Simulation summary

Formula & Case & Theory & Remark & Core-level Zn 2p binding-energy shift (relative to its element's mean in the defect-free film) [eV] \\
\hline
reduced-density amorphous InGaZnO4 (ρ = 5.24 g cm⁻³) & Zn atom (neighbours O at 1.93, 1.96, 1.96 and 2.11 Å; nearest metal Ga at 2.93 Å), no defects, quench #8 & LAK ΔSCF on r²SCAN geometries & not checked against measurements; a learned potential made the glass & 0.03 \\